Relaxed structures from a DFT study of interstitial Na at the perfect screw dislocation in SiC (F-43m)

They can include metastable forms and reference structures, such as a clean host or a free molecule. Learned potentials proposed many of the starting structures, and made any amorphous part.

The defect in the dipole's cell (C288NaSi288, charge -1), relaxed in r2SCAN:
577
Lattice="16.3671 -15.1168 1.5399 15.8743 15.1168 -1.5401 0 0 12.3218" pbc="T T T"
Si 23.152 7.875 -0.74
C 10.643 7.186 -0.575
C 21.359 7.282 -0.584
Si 10.644 5.305 -0.523
Si 12.424 7.829 -0.467
Si 19.551 10.429 -0.458
C 14.237 4.704 -0.384
C 19.582 4.758 -0.433
Si 16.011 5.355 -0.377
C 16.002 7.242 -0.41
Si 17.78 7.891 -0.437
C 12.423 9.712 -0.439
C 17.773 9.78 -0.397
Si 14.194 10.365 -0.366
Si 14.263 2.819 -0.275
C 14.178 12.249 -0.255
Si 15.938 12.91 -0.222
C 10.921 -0.394 0.046
Si 26.022 0.222 0.044
Si 31.335 0.304 0.017
C 15.882 14.795 -0.028
Si 4.424 0.371 0.069
C 19.768 -2.812 0.306
Si 10.877 -2.281 0.295
Si 23.026 0.421 0.34
C 4.375 2.25 0.298
Si 21.547 -2.157 0.356
Si 27.693 2.782 0.352
C 9.128 -2.99 0.524
C 25.919 2.135 0.483
Si 6.148 2.869 0.503
Si 9.095 -4.817 0.604
C 6.144 4.753 0.581
C 23.408 -5.349 0.661
Si 24.058 5.364 0.719
C 7.284 -5.358 0.846
Si 7.939 5.338 0.812
C 7.946 7.221 0.767
C 24.063 7.247 0.751
Si 25.21 -4.775 0.918
C 22.251 4.812 0.944
Si 9.746 7.812 0.931
C 25.214 -2.914 1.006
Si 22.252 2.953 1.045
Si 20.46 7.916 0.992
C 20.459 9.806 1.038
Si 5.423 -2.134 1.146
C 8.271 -0.462 1.121
C 9.806 2.142 1.073
C 11.555 4.677 1.062
Si 13.333 5.323 1.13
Si 18.683 5.384 1.113
C 13.326 7.207 1.091
C 18.679 7.273 1.086
Si 15.102 7.858 1.13
Si 11.527 10.329 1.094
C 3.653 -2.796 1.202
Si 26.971 -2.272 1.229
C 20.491 2.253 1.228
Si 11.577 2.792 1.174
C 16.907 4.736 1.172
C 15.096 9.744 1.165
Si 16.868 10.397 1.169
C 15.161 2.192 1.302
Si 16.928 2.848 1.279
C 16.845 12.283 1.281
C 26.944 -0.385 1.534
C 18.734 -0.292 1.534
Si 1.753 0.34 1.549
Si 9.948 0.265 1.46
Si 15.219 0.305 1.502
Si 20.473 0.353 1.46
C 13.467 -0.353 1.551
C 5.322 -0.254 1.576
Si 28.69 0.27 1.578
Si 13.518 -2.238 1.744
C 15.411 -12.924 1.753
Si 17.176 -12.268 1.774
C 17.079 -2.835 1.764
Si 18.847 -2.176 1.777
C 28.618 2.161 1.829
Si 3.476 2.876 1.841
C 17.156 -10.38 1.88
Si 13.578 -9.795 1.923
Si 18.932 -9.733 1.94
Si 15.348 -7.258 1.92
C 15.336 -5.371 1.882
Si 17.113 -4.72 1.878
C 11.754 -2.889 1.851
C 11.798 -10.437 1.995
C 13.569 -7.905 1.959
C 18.928 -7.846 1.965
C 20.709 -5.315 2.011
Si 11.765 -4.773 1.959
C 22.504 -2.783 2.036
Si 8.181 -2.248 2.011
Si 9.986 -7.282 2.129
Si 20.712 -7.204 2.06
C 9.986 -5.404 2.125
Si 22.506 -4.688 2.135
Si 7 0.445 2.106
C 7.054 2.308 2.096
Si 24.979 2.831 2.148
C 24.98 4.718 2.183
Si 23.153 7.89 2.344
Si 6.377 -4.691 2.449
C 8.861 4.691 2.427
C 26.123 -5.442 2.473
C 6.387 -2.79 2.541
Si 24.314 -2.24 2.529
Si 8.86 2.803 2.492
Si 21.35 5.422 2.515
C 10.648 7.182 2.511
C 21.356 7.3 2.502
Si 23.029 0.532 2.629
C 23.171 2.399 2.573
C 19.575 4.769 2.647
Si 10.651 5.304 2.56
Si 12.427 7.825 2.615
Si 17.778 7.89 2.644
C 12.429 9.707 2.643
Si 19.549 10.425 2.624
C 27.898 -2.908 2.746
C 14.232 4.7 2.698
Si 16.008 5.353 2.704
C 16 7.24 2.671
C 17.771 9.777 2.684
Si 14.199 10.362 2.716
Si 2.732 -2.173 2.807
Si 29.652 -2.244 2.849
C 12.48 2.157 2.78
C 17.818 2.229 2.839
Si 14.254 2.812 2.807
Si 19.585 2.881 2.757
C 14.186 12.247 2.827
Si 15.944 12.91 2.861
Si 12.532 0.277 3.042
Si 17.844 0.34 3.031
C 10.729 -0.377 3.132
C 29.624 -0.358 3.057
C 2.638 -0.291 3.054
C 16.104 -0.324 3.069
C 21.376 -0.255 3.051
Si 31.362 0.304 3.092
Si 4.37 0.362 3.139
C 15.896 14.796 3.058
Si 26.078 0.267 3.152
C 18.078 -12.891 3.292
Si 14.509 -12.302 3.332
C 14.414 -2.868 3.3
Si 16.175 -2.209 3.266
C 14.483 -10.412 3.438
Si 16.257 -9.762 3.43
C 18.016 -5.338 3.445
Si 14.439 -4.752 3.413
C 19.765 -2.798 3.383
Si 10.834 -2.252 3.376
Si 21.54 -2.134 3.442
C 4.375 2.251 3.378
Si 27.704 2.793 3.43
C 19.83 -10.358 3.487
C 16.247 -7.874 3.461
Si 12.672 -7.284 3.517
Si 18.027 -7.226 3.488
C 12.666 -5.4 3.485
Si 19.798 -4.69 3.505
C 24.376 -0.441 3.457
C 25.933 2.151 3.545
Si 10.897 -9.801 3.58
Si 21.61 -9.725 3.625
C 10.892 -7.919 3.624
C 21.61 -7.846 3.633
C 9.046 -2.817 3.601
Si 6.138 2.924 3.593
C 23.411 -5.367 3.736
Si 9.065 -4.74 3.683
C 6.14 4.782 3.668
Si 23.405 -7.248 3.789
Si 24.05 5.354 3.792
C 7.948 7.225 3.848
C 24.06 7.242 3.827
C 7.279 -5.336 3.929
Si 7.944 5.343 3.894
Si 25.225 -4.82 3.972
C 25.251 -2.985 4.033
C 22.24 4.811 4.026
Si 9.746 7.815 4.014
Si 22.243 2.941 4.102
C 11.549 4.668 4.149
Si 20.455 7.917 4.078
C 20.452 9.801 4.123
Si 5.424 -2.154 4.225
C 9.786 2.115 4.177
Si 13.331 5.318 4.214
Si 18.679 5.387 4.196
C 13.325 7.204 4.175
C 18.676 7.273 4.17
Si 15.102 7.857 4.213
C 15.096 9.743 4.249
Si 11.529 10.327 4.174
C 3.652 -2.806 4.282
Si 27.005 -2.288 4.289
C 20.475 2.261 4.297
Si 11.567 2.777 4.266
C 16.905 4.737 4.255
Si 16.869 10.398 4.252
C 15.159 2.191 4.382
Si 16.924 2.85 4.361
C 16.847 12.286 4.365
Si 20.464 0.362 4.517
C 13.463 -0.357 4.602
C 27.039 -0.399 4.565
C 5.262 -0.288 4.634
C 18.718 -0.285 4.599
Si 1.764 0.34 4.641
Si 15.211 0.303 4.569
Si 28.742 0.269 4.64
Si 6.981 0.419 4.623
Si 9.901 0.241 4.72
C 15.42 -12.924 4.834
C 17.075 -2.834 4.845
Si 13.512 -2.242 4.814
Si 17.181 -12.268 4.854
C 11.748 -2.896 4.909
Si 18.84 -2.17 4.856
C 28.626 2.157 4.903
Si 3.478 2.877 4.925
C 17.158 -10.381 4.961
Si 13.579 -9.792 5.005
Si 18.932 -9.735 5.02
C 13.569 -7.903 5.041
C 18.925 -7.851 5.045
Si 15.347 -7.257 5.002
C 15.335 -5.371 4.964
Si 11.762 -4.778 5.028
Si 17.111 -4.72 4.96
C 11.801 -10.432 5.076
Si 20.709 -7.216 5.138
C 20.7 -5.332 5.087
C 22.485 -2.834 5.087
C 24.357 -0.467 5.142
Si 9.982 -7.286 5.191
C 9.982 -5.406 5.175
Si 22.493 -4.717 5.205
C 7.044 2.241 5.155
Si 24.954 2.796 5.19
Si 8.174 -2.299 5.269
C 24.965 4.696 5.257
Si 23.15 7.878 5.424
Si 6.366 -4.703 5.539
Si 24.299 -2.315 5.454
C 8.852 4.689 5.507
C 26.122 -5.437 5.552
C 6.367 -2.816 5.645
C 8.264 -0.47 5.608
C 23.139 2.295 5.569
Si 8.841 2.798 5.572
Si 10.645 5.305 5.643
Si 21.348 5.418 5.591
C 10.643 7.187 5.594
C 21.353 7.294 5.585
C 19.574 4.768 5.73
Si 12.424 7.828 5.698
Si 17.779 7.893 5.727
C 12.423 9.71 5.727
Si 19.551 10.43 5.708
C 27.902 -2.913 5.822
Si 19.586 2.881 5.831
C 14.237 4.704 5.781
Si 16.011 5.356 5.788
C 16.002 7.243 5.755
C 17.773 9.781 5.768
Si 14.194 10.363 5.799
Si 2.736 -2.168 5.891
Si 29.656 -2.245 5.928
C 12.499 2.16 5.863
C 17.818 2.228 5.923
Si 14.263 2.819 5.89
C 14.179 12.248 5.912
Si 15.938 12.909 5.944
C 21.289 -0.328 6.046
Si 22.982 0.462 5.97
C 29.64 -0.359 6.131
C 2.668 -0.284 6.146
Si 26.013 0.219 6.07
Si 12.615 0.276 6.123
Si 17.844 0.339 6.109
C 15.885 14.795 6.141
C 10.921 -0.394 6.21
C 16.094 -0.322 6.154
Si 31.368 0.305 6.173
Si 4.426 0.371 6.232
Si 16.171 -2.208 6.348
C 18.082 -12.89 6.375
Si 14.513 -12.301 6.412
C 14.406 -2.864 6.382
C 14.484 -10.413 6.518
Si 16.257 -9.763 6.51
C 16.246 -7.877 6.541
C 18.011 -5.346 6.525
Si 14.434 -4.751 6.494
C 19.752 -2.821 6.458
Si 10.877 -2.281 6.458
Si 21.523 -2.174 6.492
C 4.377 2.251 6.46
Si 27.682 2.768 6.498
C 19.831 -10.356 6.57
Si 12.665 -7.284 6.597
Si 18.025 -7.23 6.568
C 12.657 -5.396 6.566
Si 19.792 -4.704 6.583
C 25.895 2.109 6.594
Si 10.884 -9.807 6.659
Si 21.609 -9.719 6.716
C 10.88 -7.913 6.703
C 21.61 -7.841 6.717
C 9.128 -2.989 6.687
Si 6.149 2.871 6.665
C 6.145 4.756 6.742
C 23.407 -5.36 6.812
Si 9.094 -4.816 6.767
Si 23.406 -7.242 6.871
Si 24.058 5.346 6.868
C 7.945 7.229 6.928
C 24.062 7.236 6.908
C 7.283 -5.355 7.009
Si 25.209 -4.777 7.034
Si 7.94 5.343 6.974
C 25.215 -2.91 7.062
C 22.252 4.792 7.091
Si 9.738 7.835 7.09
C 9.806 2.143 7.236
Si 22.259 2.924 7.162
C 11.554 4.681 7.227
Si 20.461 7.915 7.159
C 20.459 9.805 7.204
Si 26.986 -2.274 7.345
Si 5.423 -2.133 7.309
C 8.271 -0.461 7.283
Si 11.577 2.794 7.339
C 16.908 4.737 7.338
Si 13.333 5.325 7.295
Si 18.683 5.385 7.279
C 13.325 7.21 7.256
C 18.679 7.273 7.252
Si 15.101 7.86 7.294
C 15.093 9.745 7.331
Si 11.516 10.344 7.253
Si 16.866 10.397 7.334
C 3.652 -2.796 7.367
C 20.49 2.246 7.367
Si 16.93 2.849 7.445
C 16.841 12.283 7.448
C 15.163 2.192 7.468
C 26.991 -0.398 7.566
Si 9.947 0.266 7.623
Si 20.466 0.348 7.581
C 13.469 -0.353 7.718
C 5.321 -0.254 7.74
C 18.732 -0.298 7.685
Si 1.754 0.34 7.716
Si 15.22 0.305 7.673
Si 28.716 0.267 7.686
C 15.42 -12.924 7.915
Si 17.181 -12.266 7.936
C 17.08 -2.837 7.924
Si 13.518 -2.239 7.908
Si 18.849 -2.181 7.938
C 17.158 -10.38 8.041
C 15.335 -5.374 8.043
Si 17.112 -4.723 8.039
C 11.754 -2.89 8.014
C 28.609 2.154 7.977
Si 3.477 2.878 8.003
Si 13.572 -9.8 8.082
Si 18.932 -9.733 8.101
C 13.566 -7.91 8.119
C 18.927 -7.847 8.125
Si 15.345 -7.261 8.081
Si 11.764 -4.775 8.121
C 11.789 -10.448 8.151
Si 20.711 -7.207 8.22
C 20.706 -5.323 8.167
C 22.502 -2.807 8.156
Si 8.181 -2.248 8.173
Si 23.055 0.437 8.25
Si 9.983 -7.288 8.289
C 9.985 -5.408 8.286
Si 22.5 -4.696 8.283
Si 6.999 0.447 8.268
C 7.055 2.31 8.258
Si 24.974 2.794 8.269
C 24.975 4.695 8.335
Si 23.155 7.88 8.502
C 26.104 -5.403 8.627
Si 6.377 -4.691 8.612
Si 24.324 -2.254 8.558
C 8.86 4.697 8.588
C 6.387 -2.79 8.704
C 24.489 -0.492 8.7
C 23.174 2.291 8.654
Si 8.86 2.807 8.654
Si 10.647 5.316 8.721
Si 21.363 5.396 8.671
C 10.641 7.202 8.671
C 21.362 7.281 8.663
C 19.584 4.759 8.808
C 16.001 7.24 8.834
Si 12.422 7.837 8.777
Si 17.778 7.889 8.807
C 12.417 9.72 8.806
C 17.771 9.776 8.847
Si 19.548 10.424 8.787
C 27.874 -2.894 8.901
C 12.481 2.158 8.942
Si 19.602 2.87 8.911
C 14.233 4.701 8.861
Si 16.009 5.353 8.868
Si 14.189 10.368 8.878
Si 2.729 -2.174 8.972
Si 29.634 -2.24 9.009
C 17.832 2.224 9.003
Si 14.256 2.813 8.971
C 14.168 12.253 8.991
Si 15.93 12.91 9.024
C 21.459 -0.249 9.131
C 29.594 -0.355 9.212
C 2.634 -0.291 9.222
C 16.126 -0.323 9.238
Si 26.086 0.207 9.155
Si 12.533 0.277 9.206
Si 17.875 0.335 9.201
C 15.873 14.796 9.224
C 10.73 -0.377 9.294
Si 31.342 0.304 9.254
Si 4.367 0.362 9.304
Si 16.184 -2.209 9.431
C 18.079 -12.89 9.455
Si 14.502 -12.304 9.489
C 14.42 -2.868 9.463
C 19.786 -2.796 9.538
Si 10.835 -2.253 9.538
C 4.374 2.252 9.541
C 14.479 -10.414 9.598
C 19.831 -10.356 9.649
Si 16.255 -9.762 9.59
C 16.247 -7.874 9.622
Si 18.028 -7.225 9.649
C 12.666 -5.403 9.646
C 18.02 -5.337 9.605
Si 14.44 -4.753 9.575
Si 21.579 -2.131 9.576
Si 27.68 2.775 9.588
Si 10.89 -9.814 9.738
Si 12.669 -7.289 9.677
Si 19.806 -4.687 9.664
C 25.908 2.121 9.688
Si 21.611 -9.722 9.787
C 10.889 -7.928 9.783
C 21.611 -7.842 9.794
Si 9.065 -4.743 9.843
C 9.046 -2.82 9.762
Si 6.138 2.926 9.755
C 6.14 4.785 9.83
C 23.404 -5.352 9.896
Si 24.061 5.34 9.945
Si 23.404 -7.235 9.951
C 7.945 7.235 10.009
C 24.063 7.231 9.986
C 7.28 -5.343 10.089
Si 25.203 -4.763 10.136
Si 7.943 5.351 10.055
C 25.207 -2.91 10.192
C 22.266 4.76 10.179
Si 9.738 7.837 10.175
Si 20.458 7.908 10.235
C 9.785 2.116 10.337
Si 22.26 2.879 10.275
C 11.548 4.671 10.305
C 13.323 7.208 10.333
C 18.678 7.267 10.329
C 20.453 9.794 10.282
Si 11.515 10.346 10.339
C 3.651 -2.807 10.445
Si 5.424 -2.155 10.386
Na 23.88 0.683 10.416
Si 11.566 2.779 10.424
C 16.909 4.734 10.415
Si 13.329 5.321 10.373
Si 18.685 5.379 10.356
Si 15.101 7.859 10.372
C 15.094 9.745 10.407
Si 16.867 10.399 10.411
Si 26.966 -2.265 10.451
C 15.165 2.191 10.543
C 20.496 2.248 10.459
Si 16.934 2.847 10.521
C 16.844 12.286 10.523
C 26.951 -0.386 10.716
Si 15.221 0.303 10.731
Si 20.572 0.364 10.667
C 13.47 -0.356 10.763
C 5.261 -0.289 10.795
C 18.795 -0.285 10.764
Si 1.751 0.34 10.805
Si 28.682 0.268 10.798
Si 6.98 0.419 10.783
Si 9.9 0.241 10.88
C 15.41 -12.925 10.994
Si 17.175 -12.269 11.015
C 17.092 -2.83 11.006
Si 13.515 -2.241 10.975
Si 18.868 -2.171 11.017
C 17.156 -10.381 11.121
C 15.339 -5.37 11.125
Si 17.118 -4.718 11.121
C 11.751 -2.896 11.07
C 28.608 2.158 11.066
Si 3.474 2.877 11.086
C 11.793 -10.442 11.236
Si 13.574 -9.797 11.165
Si 18.932 -9.733 11.181
C 13.568 -7.906 11.202
C 18.927 -7.848 11.206
Si 15.348 -7.258 11.163
C 20.707 -5.323 11.25
Si 11.763 -4.779 11.188
Si 20.712 -7.208 11.3
C 9.983 -5.409 11.335
C 22.497 -2.803 11.259
C 7.044 2.241 11.315
Si 9.984 -7.29 11.35
Si 22.5 -4.691 11.369
Si 8.174 -2.3 11.429
Si 24.976 2.841 11.426
C 24.973 4.717 11.431
C 26.105 -5.403 11.72
Si 6.367 -4.707 11.698
Si 24.303 -2.254 11.702
Si 8.84 2.798 11.731
C 8.851 4.689 11.666
Si 21.359 5.402 11.747
C 6.368 -2.819 11.805
C 8.263 -0.471 11.768
C 23.149 2.267 11.835
C 27.872 -2.892 11.994
Si 2.734 -2.168 12.05
C 12.499 2.16 12.02
Si 19.599 2.87 11.997
Si 29.631 -2.239 12.094
C 17.829 2.224 12.082
C 24.416 -0.533 12.165
C 29.584 -0.354 12.307
C 2.664 -0.285 12.304
C 16.113 -0.321 12.309
C 21.361 -0.303 12.29
Si 12.615 0.276 12.28
Si 17.875 0.336 12.265
C 18.076 -12.89 12.535
C 14.411 -2.862 12.541
Si 16.18 -2.206 12.506
Si 14.5 -12.304 12.571
C 14.481 -10.414 12.678
C 19.829 -10.356 12.73
Si 16.255 -9.763 12.67
C 16.248 -7.876 12.702
Si 18.027 -7.227 12.729
C 12.66 -5.394 12.726
C 18.017 -5.342 12.687
Si 14.437 -4.749 12.654
Si 19.799 -4.695 12.746
Si 10.895 -9.8 12.822
Si 12.668 -7.281 12.758
Si 21.608 -9.717 12.877
C 10.884 -7.909 12.865
C 21.61 -7.837 12.879
Si 23.404 -7.235 13.035
